Computed values

r2SCAN run on rhombohedral Mg₂BiS in No. 166 finished: mean Bader charge on magnesium atoms = 1.63 e, mean Bader charge on bismuth atoms = -1.47 e, mean Bader charge on sulfur atoms = -1.79 e
r2SCAN run on rhombohedral Sc₄Zn₃Ga in No. 166 finished: mean Bader charge on scandium atoms = 1.43 e, mean Bader charge on zinc atoms = -1.35 e, mean Bader charge on gallium atoms = -1.70 e
r2SCAN run on orthorhombic Mg₂ZnIn₂ in No. 38 finished: mean Bader charge on magnesium atoms = 1.47 e, mean Bader charge on zinc atoms = -0.77 e, mean Bader charge on indium atoms = -1.08 e
r2SCAN run on tetragonal Rh₂CrGe in No. 139 finished: mean Bader charge on rhodium atoms = -0.59 e, mean Bader charge on chromium atoms = 0.98 e, mean Bader charge on germanium atoms = 0.20 e
r2SCAN+rVV10 run on monoclinic Cs₃La₂PuSe₆ in No. 12 finished: mean Bader charge on cesium atoms = 0.77 e, mean Bader charge on lanthanum atoms = 1.86 e, mean Bader charge on plutonium atoms = 1.76 e, mean Bader charge on selenium atoms = -1.30 e
r2SCAN run on tetragonal Nb₅FeRu₁₀B₄ in No. 83 finished: mean Bader charge on niobium atoms = 1.35 e, mean Bader charge on iron atoms = 0.50 e, mean Bader charge on ruthenium atoms = -0.61 e, mean Bader charge on boron atoms = -0.28 e
r2SCAN run on orthorhombic TlSH in No. 63 finished: mean Bader charge on thallium atoms = 0.62 e, mean Bader charge on hydrogen atoms = -0.05 e, mean Bader charge on sulfur atoms = -0.58 e
r2SCAN run on monoclinic Ca₈PdCu₂ in No. 8 finished: mean Bader charge on calcium atoms = 1.05 e, mean Bader charge on palladium atoms = -3.00 e, mean Bader charge on copper atoms = -2.69 e
r2SCAN run on AgSnF6 in P-1 finished: mean Bader charge on silver atoms = 1.37 e, mean Bader charge on tin atoms = 2.85 e, mean Bader charge on fluorine atoms = -0.70 e
r2SCAN run on rhombohedral RbTl(SO₄)₂ in No. 155 finished: mean Bader charge on rubidium atoms = 0.92 e, mean Bader charge on thallium atoms = 1.86 e, mean Bader charge on sulfur atoms = 4.06 e, mean Bader charge on oxygen atoms = -1.36 e
r2SCAN run on Sr4Mg6F19 in I23 finished: mean Bader charge on strontium atoms = 1.72 e, mean Bader charge on magnesium atoms = 1.78 e, mean Bader charge on fluorine atoms = -0.92 e
r2SCAN+U run on monoclinic RbNiPdF₆ in No. 5 finished: mean Bader charge on rubidium atoms = 0.94 e, mean Bader charge on nickel atoms = 1.49 e, mean Bader charge on palladium atoms = 1.60 e, mean Bader charge on fluorine atoms = -0.67 e
r2SCAN run on TiPd3Be2 in P4/mmm finished: mean Bader charge on titanium atoms = 1.27 e, mean Bader charge on palladium atoms = -1.44 e, mean Bader charge on beryllium atoms = 1.52 e
r2SCAN run on MgRhPd2B in P4/mmm finished: mean Bader charge on magnesium atoms = 1.62 e, mean Bader charge on rhodium atoms = -0.63 e, mean Bader charge on palladium atoms = -0.54 e, mean Bader charge on boron atoms = 0.09 e
r2SCAN run on monoclinic La₃Ni₇Si₄ in No. 12 finished: mean Bader charge on lanthanum atoms = 1.43 e, mean Bader charge on nickel atoms = -0.50 e, mean Bader charge on silicon atoms = -0.20 e
r2SCAN run on tetragonal LiZrP in No. 139 finished: mean Bader charge on lithium atoms = 0.83 e, mean Bader charge on zirconium atoms = 1.24 e, mean Bader charge on phosphorus atoms = -2.07 e
r2SCAN run on monoclinic Sc₈AgGa₂ in No. 12 finished: mean Bader charge on scandium atoms = 1.07 e, mean Bader charge on silver atoms = -2.72 e, mean Bader charge on gallium atoms = -2.77 e
r2SCAN run on orthorhombic Y₃MgRuIr₂Zn₂ in No. 38 finished: mean Bader charge on yttrium atoms = 1.66 e, mean Bader charge on magnesium atoms = 1.47 e, mean Bader charge on ruthenium atoms = -1.78 e, mean Bader charge on iridium atoms = -2.19 e, mean Bader charge on zinc atoms = -0.14 e
r2SCAN run on orthorhombic V₂RuIr in No. 38 finished: mean Bader charge on vanadium atoms = 1.14 e, mean Bader charge on ruthenium atoms = -0.81 e, mean Bader charge on iridium atoms = -1.47 e
r2SCAN+rVV10 run on tetragonal BaAgPoF in No. 129 finished: mean Bader charge on barium atoms = 1.55 e, mean Bader charge on silver atoms = 0.07 e, mean Bader charge on polonium atoms = -0.74 e, mean Bader charge on fluorine atoms = -0.87 e
r2SCAN+rVV10 run on Rb3NaTl2Cl6 in C2/m finished: mean Bader charge on rubidium atoms = 0.85 e, mean Bader charge on sodium atoms = 0.90 e, mean Bader charge on thallium atoms = 0.71 e, mean Bader charge on chlorine atoms = -0.81 e
r2SCAN+rVV10 run on triclinic C₈H₆Br₄ in No. 2 finished: mean Bader charge on carbon atoms = -0.02 e, mean Bader charge on hydrogen atoms = 0.10 e, mean Bader charge on bromine atoms = -0.11 e
r2SCAN run on Sr2Cu4SnGe3 in P-4m2 finished: mean Bader charge on strontium atoms = 1.38 e, mean Bader charge on copper atoms = -0.27 e, mean Bader charge on tin atoms = -0.05 e, mean Bader charge on germanium atoms = -0.54 e
r2SCAN+U run on monoclinic Co₈O₂(AsO₆)(AsO₄)₂ in No. 12 finished: mean Bader charge on cobalt atoms = 1.44 e, mean Bader charge on arsenic atoms = 2.82 e, mean Bader charge on oxygen atoms = -1.25 e